Computed values

Crystal	Case	Functional	Remark	Result
clean (0001) facet of Ru	reaction C6H13S* + H2 → HexSH + H* at a full inhibitor layer of hexanethiol (bound by HexSH → C6H13S* + ½ H2; 5.7 per nm²), 1.57 nm² surface unit cell, gas-phase pressure of 10 Pa	transition-state theory on optB88-vdW//r2SCAN+rVV10	r2SCAN+rVV10 missed its lab check on layers' densities and losses; a higher saddle may lie on the way; a lower path may exist; the loss may only thin the layer	log10(r_net / s⁻¹) per site at 150 °C, competing reactions neglected -18.6; log10(r_net / s⁻¹) per site at 250 °C, competing reactions neglected -13.3; log10(r_net / s⁻¹) per site at 350 °C, competing reactions neglected -9.7; log10(r_net / s⁻¹) per site at 450 °C, competing reactions neglected -7.2
clean (111) facet of Cu	reaction MoO2Cl2 → MoO2Cl* + Cl* at a full inhibitor layer of pyridine (bound by pyridine → C5H4N* + ½ H2; 4.7 per nm²), less one molecule per cell,, 1.48 nm² surface unit cell, gas-phase pressure of 10 Pa	transition-state theory on rev-vdW-DF2//r2SCAN+rVV10	not checked against measurements; the inhibitors move aside, over an unknown barrier; the product can fall back, so it assumes a further step that takes 1 s; with estimated vibrations	log10(r_net / s⁻¹) per site at 250 °C, competing reactions neglected -0.9; log10(r_net / s⁻¹) per site at 400 °C, competing reactions neglected -3.5; log10(r_net / s⁻¹) per site at 550 °C, competing reactions neglected -5.2
amorphous Si₃N₄ with 4.3 NH₂ and 4.3 NH per 100 Å² of surface	reaction N-H* + Hf(NMe2)4 → N-Hf(NMe2)3* + HNMe2 (Hf(NMe2)4 = tetrakis(dimethylamido)hafnium) at a full inhibitor layer of 2,2,6,6-tetramethyl-3,5-heptanedione (enol) (bound by Hthd + NH2* → C11H19O2* + NH3; 1.7 per nm²), less one molecule per cell,, 1.16 nm² surface unit cell, gas-phase pressure of 10 Pa	transition-state theory on optB88-vdW//r2SCAN+rVV10	not checked against measurements; its edge-sharing tetrahedra may be unusually reactive; one patch of a glass that a learned potential made; the reference layer relaxed to a lower form; the slab has a lower form; with estimated vibrations	log10(r_net / s⁻¹) per site at 150 °C, competing reactions neglected -6.5; log10(r_net / s⁻¹) per site at 250 °C, competing reactions neglected -6.5; log10(r_net / s⁻¹) per site at 350 °C, competing reactions neglected -6.7
bare TiN(100)	reaction Mo(cht)(CO)3 → Mo(cht)(CO)2* + CO* (Mo(cht)(CO)3 = tricarbonyl(cycloheptatriene)molybdenum) at a full inhibitor layer of acetic acid (bound by AcOH → C2H3O2* + ½ H2; 5.6 per nm²), less one molecule per cell,, 1.78 nm² cell, gas at 10 Pa	transition-state theory on r2SCAN+rVV10	not checked against measurements; a higher saddle may lie on the way; from a constrained structure, not a true saddle; the product can fall back, so it assumes a further step that takes 1 s; with estimated vibrations	log10(r_net / s⁻¹) per site at 150 °C, competing reactions neglected -11.8; log10(r_net / s⁻¹) per site at 250 °C, competing reactions neglected -12.5; log10(r_net / s⁻¹) per site at 350 °C, competing reactions neglected -12.9
methylated amorphous SiO2 (a model of SiOCH), with 2.8 Si-CH3 and 1.4 OH per nm²	reaction O-H* + CoCp(CO)2 → O-Co(CO)2* + CpH (CoCp(CO)2 = dicarbonyl(cyclopentadienyl)cobalt), 1.45 nm² cell, gas at 10 Pa	transition-state theory on optB88-vdW//r2SCAN+rVV10	r2SCAN+rVV10 missed its lab check on sticking probabilities; a structure isn't fully relaxed; one patch of a glass that a learned potential made; the slab may have a lower form	log10(r_net / s⁻¹) per site at 150 °C, competing reactions neglected -10.8; log10(r_net / s⁻¹) per site at 250 °C, competing reactions neglected -8.4; log10(r_net / s⁻¹) per site at 350 °C, competing reactions neglected -7.1; log10(r_net / s⁻¹) per site at 450 °C, competing reactions neglected -6.2
amorphous Al₂O₃ surface with an OH density of 7.2 nm⁻²	reaction O-H* + Ru(tmm)(CO)3 → O-Ru(CO)3(tmm·H)* (Ru(tmm)(CO)3 = tricarbonyl(trimethylenemethane)ruthenium) at a full inhibitor layer of bis(dimethylamino)dimethylsilane (bound by SiMe2(NMe2)2 + H* → SiC4H12N* + C2H7N; 1.8 per nm²), less one molecule per cell,, 1.11 nm² surface unit cell, gas-phase pressure of 10 Pa	transition-state theory on r2SCAN+rVV10	not checked against measurements; no saddle was found; one patch of a glass that a learned potential made; the product can fall back, so it assumes a further step that takes 1 s; the products lie above the transition state; the slab has a lower form; with estimated vibrations	log10(r_net / s⁻¹) per site at 150 °C, competing reactions neglected -14.3; log10(r_net / s⁻¹) per site at 250 °C, competing reactions neglected -14.2; log10(r_net / s⁻¹) per site at 350 °C, competing reactions neglected -14.2
clean (0001) facet of Co	reaction Ru(EtCp)2 → Ru(EtCp)* + EtCp* (Ru(EtCp)2 = bis(ethylcyclopentadienyl)ruthenium) at a full inhibitor layer of butanethiol (bound by BuSH → C4H9S* + ½ H2; 6.1 per nm²), less one molecule per cell,, 1.47 nm² surface unit cell, gas-phase pressure of 10 Pa	transition-state theory on r2SCAN+rVV10	not checked against measurements; a structure isn't fully relaxed; a surface atom is drawn up, over an unknown barrier; an inhibitor lifts off the surface, over an unknown barrier; from a constrained structure, not a true saddle; includes a rearrangement of the surface; the final products' energy is unknown; the inhibitors move aside, over an unknown barrier; with estimated vibrations	log10(r_net / s⁻¹) per site at 150 °C, competing reactions neglected -52.9; log10(r_net / s⁻¹) per site at 250 °C, competing reactions neglected -43.0; log10(r_net / s⁻¹) per site at 350 °C, competing reactions neglected -36.3
amorphous Ta₂O₅ surface with an OH density of 4.7 nm⁻²	reaction Hf(NMe2)4 → HfC8H24N4(H2)* (in which the surface's O-H bond parts, with what it took from the surface in brackets; Hf(NMe2)4 = tetrakis(dimethylamido)hafnium) at a full inhibitor layer of trimethoxy(propyl)silane (bound by Si(nPr)(OMe)3 + H* → SiC5H13O2* + CH4O; 1.6 per nm²), 1.27 nm² surface unit cell, gas-phase pressure of 10 Pa	transition-state theory on r2SCAN+rVV10	not checked against measurements; from a constrained structure, not a true saddle; one patch of a glass that a learned potential made; the product can fall back, so it assumes a further step that takes 1 s; the slab has a lower form; the top may be a constrained point on the way into the layer; with estimated vibrations	log10(r_net / s⁻¹) per site at 150 °C, competing reactions neglected -10.5; log10(r_net / s⁻¹) per site at 250 °C, competing reactions neglected -12.3; log10(r_net / s⁻¹) per site at 350 °C, competing reactions neglected -13.5
Cu₂O(100) surface bearing 5.6 bridging OH groups per nm², representing the native oxide of copper	reaction O-H* + Hf(OtBu)4 → O-Hf(OtBu)3* + tBuOH (Hf(OtBu)4 = tetrakis(tert-butoxo)hafnium), 1.43 nm² surface unit cell, gas-phase pressure of 10 Pa	transition-state theory on rev-vdW-DF2//r2SCAN+rVV10	this method missed its lab check on sticking probabilities; crowded by its periodic images; includes a rearrangement of the surface	log10(r_net / s⁻¹) per site at 150 °C, competing reactions neglected 1.3; log10(r_net / s⁻¹) per site at 250 °C, competing reactions neglected -0.1; log10(r_net / s⁻¹) per site at 350 °C, competing reactions neglected -1.1; log10(r_net / s⁻¹) per site at 450 °C, competing reactions neglected -1.7
amorphous HfO2 with 6.7 OH per nm²	reaction O-[C3H9Si]* + HfCl4 → O-HfCl3* + [C3H9Si]Cl at a full inhibitor layer of (dimethylamino)trimethylsilane (bound by SiMe3(NMe2) + H* → SiC3H9* + C2H7N; 2.5 per nm²), 1.19 nm² cell, gas at 10 Pa	transition-state theory on r2SCAN+rVV10	not checked against measurements; one patch of a glass that a learned potential made; with estimated vibrations	log10(r_net / s⁻¹) per site at 150 °C, competing reactions neglected -1.6; log10(r_net / s⁻¹) per site at 250 °C, competing reactions neglected -1.2; log10(r_net / s⁻¹) per site at 350 °C, competing reactions neglected -1.2
clean (110) facet of Mo	reaction C5H13O2Si* + H2O → C5H14O2Si + OH* at a full inhibitor layer of trimethoxy(propyl)silane (bound by Si(nPr)(OMe)3 → SiC5H13O2* + CH2O* + ½ H2; 2.0 per nm²), 1.54 nm² surface unit cell, gas-phase pressure of 10 Pa	transition-state theory on r2SCAN+rVV10	this method missed its lab check on layers' densities and losses; other bonds change too; the loss may only thin the layer; the saddle may be that of another motion	log10(r_net / s⁻¹) per site at 150 °C, competing reactions neglected -9.4; log10(r_net / s⁻¹) per site at 250 °C, competing reactions neglected -4.2; log10(r_net / s⁻¹) per site at 350 °C, competing reactions neglected -1.3; log10(r_net / s⁻¹) per site at 450 °C, competing reactions neglected 0.7
hydroxylated monoclinic ZrO2(-111), with 4.5 bridging OH per nm²	reaction O-H* + HfCl4 → O-HfCl3* + HCl at a full inhibitor layer of bis(dimethylamino)dimethylsilane (bound by SiMe2(NMe2)2 + H* → SiC4H12N* + C2H7N; 2.3 per nm²), less one molecule per cell,, 1.33 nm² cell, gas at 10 Pa	transition-state theory on HSE06-D3(BJ)//r2SCAN+rVV10	not checked against measurements; with estimated vibrations	log10(r_net / s⁻¹) per site at 150 °C, competing reactions neglected 0.2; log10(r_net / s⁻¹) per site at 250 °C, competing reactions neglected 2.7; log10(r_net / s⁻¹) per site at 350 °C, competing reactions neglected 3.9